| compound | symmetry | theory | shortest distance from B to its first shell of neighbours [Å] | longest distance from B to its first shell of neighbours [Å] |
|---|---|---|---|---|
| ScBN2 | Cm, No. 8 | PBE | 1.424 | 1.685 |
| CrMnB8 | C2/m, No. 12 | PBE | 1.717 | 2.206 |